Simulation summary

compound  case  functional  remark  isotropic hyperfine parameter a for ¹¹B [MHz]  ¹¹B anisotropic hyperfine constant b (A∥ = a + 2b) [MHz]  C_Q(¹¹B) [MHz]  site spin magnetisation (Voronoi-cell integration) [electrons]
c-BN  vacancy on the N sublattice complexed with a S substitutional on N, charge +1, spin 1/2, about Cs symmetry, nucleus: B with 4 N at 1.55 to 1.56 Å, 2.48 Å from the atom with the most spin, mean of 3 alike  DD-PBE0 on HSE06 geometries  a lower, rearranged state exists  8.26  1.05  0.26  0.008